DFT results

Crystal  Space group  System  Functional  Remark  Result
4H-carborundum  #186  iron at the silicon position, 4H polytype, charge -2, spin 2, on the hexagonal site of Si, about Cs symmetry, nucleus: C with 3 Si at 1.81 to 1.82 Å and 1 Fe at 2.05 Å, 2.05 Å from the atom with the most spin  DD-PBE0 on HSE06 geometries  sensitive to the k-mesh  isotropic ¹³C hyperfine coupling a -1.65 MHz; axial ¹³C hyperfine coupling b (A∥ = a + 2b) 1.44 MHz; net spin on the atom (in its Voronoi cell) 0.049 electrons
single Ga atom on Se-deficient freestanding monolayer 1H-WSe2, one Se atom removed from the top surface  -  at the transition state for passing through  r²SCAN+rVV10  -  deformation energy of the sheet 5.77 eV